Calculated properties

At the r2SCAN+rVV10 with its own Born charges and ε∞ level, the perovskite phase of LaAlO3 ((111)-oriented film under -2% biaxial strain, space group C2/m, pseudocubic axes with a ≤ b ≤ c, single domain, 0 K, constant strain) (remark: not checked against measurements; its symmetry isn't settled) shows a static dielectric constant ε0 in the a direction of 22.7, a b-axis static dielectric constant of 22.7 and a c-axis static κ of 22.7.

According to r2SCAN+rVV10 with its own Born charges and ε∞, rutile TiO2 with 2 Al for Ti and 1 O vacancy in 8 formula units (lowest arrangement found, (110) film at +2% biaxial strain, space group Cm, the ideal rutile cell's axes a ≤ b, single domain at 0 K and fixed strain) (remark: this method missed its lab check; the cell is polar, so this may be a frozen ferroelectric's response; undoped rutile TiO2 comes out much too soft) has a static dielectric constant ε0 in the a direction of 42.2, a b-axis static dielectric constant of 42.2 and a c-axis static κ of 74.5.

According to r2SCAN+rVV10 with its own Born charges and ε∞, the perovskite phase of YScO3 (stress-free Pnma structure, pseudocubic axes a ≤ b ≤ c, single domain, 0 K, constant strain) has a static dielectric constant ε0 in the a direction of 21.8, a b-axis static dielectric constant of 21.8 and a c-axis static κ of 32.0.

According to r2SCAN+rVV10 with PBEsol's Born charges and ε∞, the perovskite phase of PrAlO3 (R-3c, fully optimized at zero pressure, pseudocubic axes ordered a ≤ b ≤ c, single-domain fixed-cell response at 0 K) has a static dielectric constant ε0 in the a direction of 23.2, a b-axis static dielectric constant of 23.2 and a c-axis static κ of 23.2.

At the DFT (PBEsol) level, the Ruddlesden-Popper phase Ba2SnO4 (stress-free, space group I4/mmm, the ideal Ruddlesden-Popper cell's axes a ≤ b, single domain at 0 K and fixed strain) shows a static dielectric constant ε0 in the a direction of 22.9, a b-axis static dielectric constant of 22.9 and a c-axis static κ of 14.1.

At the r2SCAN+rVV10 with its own Born charges and ε∞ level, r-TiO2 (rutile phase) (single-domain (111) film, 25% of the misfit to WO2 accommodated elastically, C2/c structure, referred to ideal rutile axes a ≤ b, 0 K, constant-strain conditions) (remark: this method missed its lab check; undoped rutile TiO2 comes out much too soft) shows a static dielectric constant ε0 in the a direction of 153, a b-axis static dielectric constant of 153 and a c-axis static κ of 308.

At the r2SCAN+rVV10 with its own Born charges and ε∞ level, r-TiO2 (rutile phase) ((101) film strained 25% of the way to the lattice of SnO2, space group P1, the ideal rutile cell's axes, single domain at 0 K and fixed strain) (remark: this method missed its lab check; its symmetry isn't settled; undoped rutile TiO2 comes out much too soft) shows a static dielectric constant ε0 in the a direction of 249, a b-axis static dielectric constant of 237 and a c-axis static κ of 488.

According to r2SCAN+rVV10 with PBEsol's Born charges and ε∞, the perovskite phase of KNbO3 (R3m, fully optimized at zero pressure, pseudocubic axes ordered a ≤ b ≤ c, single-domain fixed-cell response at 0 K) (remark: this method missed its lab check; the cell is polar, so this may be a frozen ferroelectric's response; one mode may be slightly unstable) has a static dielectric constant ε0 in the a direction of 42.5, a b-axis static dielectric constant of 41.9 and a c-axis static κ of 41.9.

According to r2SCAN+rVV10 with PBEsol's Born charges and ε∞, perovskite CdSnO3 (stress-free, space group Pnma, pseudocubic axes a ≤ b ≤ c, single domain at 0 K and fixed strain) has a static dielectric constant ε0 in the a direction of 15.2, a b-axis static dielectric constant of 15.2 and a c-axis static κ of 44.1.

At the r2SCAN+rVV10 with PBEsol's Born charges and ε∞ level, perovskite LaYbO3 (stress-free, space group Pnma, pseudocubic axes a ≤ b ≤ c, single domain at 0 K and fixed strain) shows a static dielectric constant ε0 in the a direction of 27.9, a b-axis static dielectric constant of 27.9 and a c-axis static κ of 34.7.

According to r2SCAN+rVV10 with PBEsol's Born charges and ε∞, the perovskite phase of NaTaO3 (stress-free Pnma structure, pseudocubic axes a ≤ b ≤ c, single domain, 0 K, constant strain) (remark: this method missed its lab check; the soft mode is very sensitive to the pseudopotentials) has a static dielectric constant ε0 in the a direction of 128, a b-axis static dielectric constant of 128 and a c-axis static κ of 125.

According to DFT (PBEsol), the Ruddlesden-Popper phase Ca3Hf2O7 (stress-free, space group Cmc21, the ideal Ruddlesden-Popper cell's axes a ≤ b, single domain at 0 K and fixed strain) (remark: not checked against measurements) has a static dielectric constant ε0 in the a direction of 23.0, a b-axis static dielectric constant of 23.0 and a c-axis static κ of 19.7.